DFT results

Crystal & Symmetry & System & Functional & Remark & Result \\
\hline
GeSiO$_4$ & P-42$_1$m & neutral antisite silicon on the germanium sublattice, 24-atom cell, from the pure elements & PBEsol & doubtful & defect formation enthalpy ΔH$_f$ -2.77 eV \\
Heusler TiRu$_2$Al (110) & Fm-3m & 12.8 Å film & MACE-MPA-0 (machine-learned potential) & - & surface energy γ 2.46 J/m² \\
fluorite-type CoSi2 & Fm-3m & - & revPBE & - & DOS within ~0.2 eV of E$_F$ 0.335 states/eV per atom; avg. Fermi velocity v$_F$ 7.567 10⁵ m/s \\
Mg$_3$GaAlO$_6$ & R3m & fluorine substituting for oxygen (site 4 of 6), 1 in 24 & SevenNet-l3i5 (machine-learned potential) & - & energy of substitution 1.48 eV \\
Hf$_5$SiN$_8$ & F-43m & neutral antisite silicon on the nitrogen sublattice (next to 4 Hf), 28-atom cell & HSE06 & - & theoretical widest band gap in the vicinity of the Fermi level 0.506 eV; theoretical E$_{gap}$ (HOMO-LUMO) 0.000 eV \\
CoNiSi4 & Pmmn & - & PET-OMat-S (machine-learned potential) & - & volume 12.9 Å3/atom \\
Ga3AlAs4 & P3m1 & neutral As vacancy (site 1 of 4), 32-atom cell, from the pure elements & PBEsol & doubtful: it includes the strain energy of another functional's geometry & defect formation enthalpy ΔH$_f$ 3.77 eV \\
FeSb2 & - & (001) film, about 8 Å thick & PBE & - & magnetic moment 0.55 Bohr magnetons per atom \\